Simulation summary

r2SCAN run on diffusion of Mg along the Σ9 (221)[1-10] symmetric tilt grain boundary of fcc Al (remark: this method missed its lab check) finished: energy of the substitutional Mg above the most stable state of Mg there = 0.00 eV, energy of the pair of substitutional Mg and a vacancy on Al sites above the most stable state of Mg there = 0.08 eV, energy of the Mg interstitial or interstitialcy above the most stable state of Mg there = 0.78 eV